First-principles data

Task: estimate the BLYP result for RbCsMgCl4 (space group I4mm) (remark: doubtful: it includes the strain energy of another functional's geometry).
Answer: ΔEf -2.03 eV/atom